DFT results

| Crystal | Symmetry | Method | Remark | Energy of mixing ΔE_mix (reference states: Co2NiGa3 and Co2PtGa3, both in space group P4/mmm) [meV/atom] |
|---|---|---|---|---|
| Co4NiPtGa6 | I4/mmm | DFT (PBEsol) | doubtful: the cell and its end members may not have kept one structure | -0.587 |